Computed values

compound  space group  functional  result  expt.
CsBaCo2Br8  P-1  r²SCAN+U+rVV10  average Bader charge of Cs 0.87 e; average Bader charge of Ba 1.60 e; average Bader charge of Co 1.09 e; average Bader charge of Br -0.58 e  -
Ni4RhPt5  P4/mmm  r2SCAN meta-GGA  cell volume per atom 13.4 Å³/atom  -
Zr4AlC2Bi  P-6m2  r2SCAN meta-GGA  real part of the dielectric function at 633 nm -0.88; imaginary dielectric function ε2(633 nm) 17  -
FeTe2  C2/m  r2SCAN meta-GGA  ΔHf -0.04 eV per atom  FeTe2 (Pnnm): formation enthalpy = -17.2 kcal/mol (298 K)